DFT-PBEsol gives rhombohedral Mg2PtAuSnSb in R3m a volumetric mass density of 8.84 g/cm^3, an energy relative to competing phases of 2 meV atom⁻¹ and a DOS(EF) of 0.40 per eV per atom. DFT-r2SCAN predicts that monoclinic NaCu3Hf2O6(100) surface in C2/m has a surface formation energy of 0.81 J/m2.